monoclinic Hf2Ti3MoSi4 in Pm, monoclinic; vdW-DF-C09 (remark: doubtful: it includes the strain energy of another functional's geometry); excess enthalpy over a mechanical mixture of P4/m Hf5MoSi4 and P4/m Ti5MoSi4: 30.70 meV/atom